formula; case; theory; remark; formation energy (against H2(g)) [eV]
atomic H adsorbed on Al-terminated RuAl(100) precovered with 1.9 chd per nm²; 1.61 nm² cell, chd: 1,3-cyclohexadiene; rev-vdW-DF2; "this method missed its lab check on clean surfaces; the program warned about an electronic state"; -0.24